DFT results

Compound & Symmetry & System & Functional & Remark & Result & lab value \\
\hline
monoclinic MgZnSbN$_3$ & Cm & periodic 1/1 multilayer & DFT (PBEsol) & - & V/N 13.2 Å3/atom & - \\
monoclinic CdHgRu$_4$P$_2$ & C2/m & periodic 2/2 multilayer & DFT (PBEsol) & - & density of states within about 0.4 eV of the Fermi energy 0.676 states/eV per atom & - \\
triclinic In$_2$H$_2$SeS & P1 & periodic 1/1 multilayer & rev-vdW-DF2 & - & V/N 24.0 Å3/atom & - \\
tetragonal LaCuAuGaGe & P-4m2 & periodic 2/2 multilayer & BLYP & doubtful: it includes the strain energy of another functional's geometry & formation energy from the elements -0.45 eV atom⁻¹ & - \\
cubic PtIn$_2$ & Fm-3m & - & HSE12s & - & theoretical VBM–CBM gap 0.00 eV & - \\
tetragonal Ta$_8$MnFeP$_2$ & P422 & periodic 1/1 multilayer & DFT (r2SCAN) & doubtful: it includes the strain energy of another functional's geometry & formation energy from the elements -0.34 eV atom⁻¹ & - \\
Ag$_2$BrI & - & 2D slab & HSE06@PBE & - & theoretical smallest valence-to-conduction band gap at the same k-point 2.695 eV & - \\
monoclinic Cu$_3$Ag$_3$Sn$_2$ & P2$_1$/m & periodic 2/2 multilayer & hybrid DFT (HSE06) & - & theoretical VBM–CBM gap 0.00 eV & - \\
tetragonal Hf$_4$MnFe$_3$ & P4/mmm & - & BEEF-vdW & - & net spin moment 0.03 Bohr magnetons per atom & - \\
orthorhombic LaNiGe$_2$ & Cmcm & - & DFT (r2SCAN) & - & V/N 19.3 Å3/atom & - \\
triclinic CoIrNiPtCu$_6$ & P1 & periodic 2/2 multilayer & DFT (PBEsol) & - & mean Ir–neighbor distance (12 nearest neighbors) 2.575 Å & - \\
tetragonal CdPbAsP & P-4 & periodic 2/2 multilayer & SG4 & - & V/N 27.8 Å3/atom & - \\
hexagonal AgAuIn$_4$ & P-6m2 & periodic 1/1 multilayer & hybrid DFT (HSE06) & - & formation energy from the elements -0.07 eV atom⁻¹ & - \\
orthorhombic VPdAu & Pmmn & periodic 2/2 multilayer & DFT (PBEsol) & - & V/N 14.7 Å3/atom & - \\
Ta2Mo3W3 & Pmmn & 2 + 2 superlattice & EAM (force field) & - & Hill-averaged shear modulus G$_H$ 119.4 GPa; E$_{VRH}$ 311.6 GPa; Poisson's ratio (Hill) 0.305; polycrystalline longitudinal sound velocity 5.259 km/s; isotropic aggregate V$_S$ 2.785 km/s; Debye temperature from elastic constants 366.3 K & - \\
tetragonal Pd$_2$AgHg & P4/mmm & - & SOGGA11 & - & formation energy from the elements -0.16 eV atom⁻¹ & - \\
hexagonal Sc$_2$InS & P6$_3$/mmc & - & DFT (PBEsol) & - & density of states within about 0.4 eV of the Fermi energy 0.529 states/eV per atom & - \\
TaWS4 & R3m & 2 + 2 superlattice & HSE06+D3(BJ) & - & density of states within about 0.4 eV of the Fermi energy 0.267 states/eV per atom & - \\
orthorhombic Ta$_5$V$_5$Cu$_2$ & Pmmm & periodic 1/1 multilayer & DFT (r2SCAN) & - & mean Ta–neighbor distance (14 nearest neighbors) 2.886 Å & - \\
orthorhombic InGa$_3$PNAs$_2$ & Pmm2 & periodic 1/1 multilayer & DFT (r2SCAN) & - & ρ 5.377 g/cm3; mean nearest-neighbour distance 2.308 Å; lattice parameter a 3.843 Å; b-axis length 3.846 Å; cell parameter along the c axis 10.84 Å; mean P–neighbor distance (4 nearest neighbors) 2.350 Å & - \\
tetragonal BaCa$_2$SnO & P4/mmm & - & MACE-MPA-0+D3(BJ) (machine-learned potential) & - & Hill-averaged shear modulus G$_H$ 32.95 GPa; E$_{VRH}$ 81.69 GPa; single-crystal elastic constant C11 79.42 GPa; single-crystal elastic constant C12 47.84 GPa; single-crystal elastic constant C13 25.45 GPa; single-crystal elastic constant C33 114.8 GPa & - \\
Nb3Ta2Mo2 & R-3m & - & DFT (LDA) & - & theoretical VBM–CBM gap 0.00 eV & - \\
FeNiAu2 & P4mm & - & RPA@PBEsol & doubtful: it includes the strain energy of another functional's geometry & formation energy from the elements 0.03 eV atom⁻¹ & - \\
tetragonal CuHg$_2$BS$_4$ & I-4 & - & MACE-MPA-0+D3(BJ) (machine-learned potential) & - & incompressibility 81 GPa & - \\
NiC & Cmcm & - & hybrid DFT (HSE06) & - & V/N 8.1 Å3/atom & - \\
tetragonal La$_2$Lu$_2$SiGeO & I4mm & periodic 1/1 multilayer & SevenNet-l3i5 (machine-learned potential) & - & formation energy from the elements -1.45 eV atom⁻¹ & - \\
monoclinic CaScCuSe$_3$ & P2$_1$/m & - & DFT (PBEsol) & doubtful: the gap is so narrow that the bands may be inverted & harmonic mean of the directional hole effective masses 0.542 m₀ & - \\
monoclinic HfZrTi$_2$Se$_2$Te$_6$ & Pm & periodic 2/2 multilayer & r2SCAN+D3(BJ) & - & mean Zr–neighbor distance (6 nearest neighbors) 2.842 Å; mean Hf–neighbor distance (6 nearest neighbors) 2.819 Å & - \\
CuAgC4N6 & C2/m & 1 + 1 superlattice & SevenNet-0+D3(BJ) (machine-learned potential) & doubtful: it relaxed to a cell whose proportions differ from the given one's by over 8% & formation energy from the elements 0.30 eV atom⁻¹ & - \\
hexagonal Pt$_2$B & P6$_3$/mmc & - & DFT (r2SCAN) & - & formation energy from the elements -0.20 eV atom⁻¹ & - \\
monoclinic Cd2SSeTe2Zn2 & C2, #5 & 1/1 superlattice & hybrid DFT (HSE06) & - & V/N 27.9 Å3/atom & - \\
Ni3Si & Pm-3m & - & SCAN+rVV10 & doubtful: it includes the strain energy of another functional's geometry & formation energy from the elements -0.48 eV atom⁻¹ & formation enthalpy -149 kJ/mol (298 K) \\